Calculated properties

HSE06 ΔSCF on r2SCAN+rVV10 geometries predicts that a C atom (in C10H29N4Ta; bonded to 3 H and N; one of 6 alike) of reacted Ta(NtBu)(NMe2)3 (turned into C10H29N4Ta (with H2 from the slab, on O)) on low-cristobalite SiO2 (101) facet terminated by single silanols at 4.9/nm² (surface coverage 0.61 nm⁻²) (remark: not checked against measurements; other products may be lower) has a core-level C 1s binding-energy shift (relative to C bonded to 3 H and N in gaseous Ta(NtBu)(NMe2)3) of 0.81 eV.

HSE06 ΔSCF on r2SCAN+rVV10 geometries gives a C atom (in C8H11O2Si; bonded to 2 C and Si) of the adsorbed product of the step O-H* + SiPh(OMe)3 → O-SiPh(OMe)2* + MeOH on hydroxylated monoclinic HfO2(-111), with 2.3 terminal OH and 2.3 bridging OH per nm² (coverage 0.76 per nm²) (remark: not checked against measurements; the product may have lower forms) a core-level C 1s binding-energy shift (relative to C bonded to 2 C and Si in gaseous SiPh(OMe)3) of -0.91 eV.

PBEsol ΔSCF on r2SCAN+rVV10 geometries predicts that a C atom (bonded to H, 2 C and Ru; one of 5 alike) of intact adsorbed (benzene)(1,3-cyclohexadiene)ruthenium on bare Ru(0001) (coverage 0.99 per nm²) (remark: not checked against measurements; partly dissociated, with a bond stretched by over 18%; at best metastable, as a reacted form is lower) has a core-level C 1s binding-energy shift (relative to C bonded to H, 2 C and Ru in gaseous Ru(C6H6)(chd), 1.43, 1.52 and 2.16 Å from its heavy neighbours, after adding the adsorbate-free surface's work function) of 0.10 eV.

r2SCAN ΔSCF on r2SCAN+rVV10 geometries gives a C atom (in C4F5; bonded to 2 C and F) of reacted hexafluorobutadiene (split into C4F5 (on Si) and F (on Si)) on H/Si(100)-(2×1) (1 ML, one H per dimer atom) (surface coverage 0.85 nm⁻²) (remark: not checked against measurements; other products may be lower) a core-level C 1s binding-energy shift (relative to C bonded to 2 C and F in gaseous C4F6) of -2.08 eV, an initial-state part of the C 1s shift (relative to C bonded to 2 C and F in gaseous C4F6) of -0.47 eV and a final-state (screening) part of the C 1s shift (relative to C bonded to 2 C and F in gaseous C4F6) of -1.61 eV.